* orthorhombic ordered SnSe₀.₅Te₀.₅ in Pmn2₁, +1.6% uniaxial deformation along [100]: r2SCANh computed smallest direct gap 1.263 eV
* orthorhombic KBa₂BiO₅ in Immm, ε_biax = -0.5% in the (010) plane: HSE06 computed smallest direct gap 3.158 eV, energy relative to the unstrained cell 0.519 meV/atom, mean in-plane stress, positive in tension -0.890 GPa
* orthorhombic aluminum orthotantalate in Cmcm: HSE06 computed smallest direct gap 5.423 eV
* tetragonal AuInGa₄Se₈ in P4̄2m: HSE06 computed smallest direct gap 1.190 eV
* monoclinic LaSc₆InN₈ in C2/m: PBE0 computed smallest direct gap 1.380 eV
* monoclinic Si₂H₂Cl₄ in P2₁/c: PBE0-1/3 computed smallest direct gap 7.215 eV
* hexagonal WMo₂Se₆ in P6̄m2: HSE06 computed smallest direct gap 1.698 eV
* SeO2 in P42/mbc, +6.75% shear strain between [110] and [001]: BLYP+D3 computed smallest direct gap 3.670 eV